Simulation summary

crystal & space group & theory & result \\
\hline
monoclinic CaNi$_3$P$_2$ & C2/m, No. 12 & r²SCAN & distance between the nearest nickel and phosphorus atoms 2.17 Å; distance between the nearest calcium and phosphorus atoms 2.81 Å \\
monoclinic Ag$_3$HgBr$_2$F$_6$ & C2/m, No. 12 & r²SCAN & distance between the nearest mercury and fluorine atoms 1.98 Å; distance between the nearest silver and fluorine atoms 2.13 Å; distance between the nearest silver and bromine atoms 2.55 Å \\
monoclinic Zr$_3$Co$_4$Ga$_2$ & C2/m, No. 12 & r²SCAN & shortest Co–Co bond length 2.24 Å; distance between the nearest cobalt and gallium atoms 2.40 Å; distance between the nearest zirconium and cobalt atoms 2.51 Å \\
tetragonal La$_4$Ag$_2$O & I4/mmm, No. 139 & r²SCAN & distance between the nearest lanthanum and oxygen atoms 2.51 Å; distance between the nearest lanthanum and silver atoms 2.91 Å \\